Computed values

DFT-r2SCAN run on amorphous Ni57Zn43 (remark: a learned potential made the glass) finished: tensile modulus = 101.461 GPa
DFT-r2SCAN run on a-Zr61W39 (remark: a learned potential made the glass) finished: tensile modulus = 75.610 GPa
DFT-r2SCAN run on Mn2TiSi (P4/mmm) finished: tensile modulus = 213 GPa, universal anisotropy = 1.0
DFT-r2SCAN run on a-Co35Fe27Si14B24 (remark: a learned potential made the glass) finished: tensile modulus = 182.940 GPa